With mBEEF, we obtain for Hf₂Ge [I4/mcm, tetragonal] an E_form of -0.68 eV/atom.

Calculations on Y₆Pd₂LiHg₃ [I4mm, tetragonal] with r2SCAN+SOC yield an E_form of -0.66 eV/atom.

With N12, we obtain for Ti₃MoIr₂ [Cmmm, orthorhombic] an E_form of -0.71 eV/atom.

Calculations on Cr3Si-type Nb₃Si with r²SCAN yield an E_form of -0.41 eV/atom.

Calculations on GaAl₂Ge [R3m, rhombohedral] with r²SCAN yield an E_form of 0.11 eV/atom.

With r²SCAN, we obtain for BaRh2Sb2 [I4/mmm] an E_form of -0.77 eV/atom.

With r²SCAN, we obtain for CdMg₃TeSSe₂ [Amm2, orthorhombic] an E_form of -1.22 eV/atom.

Calculations on Ca₂MgNi₂ [Immm, orthorhombic] with vdW-DF-cx yield an E_form of -0.15 eV/atom.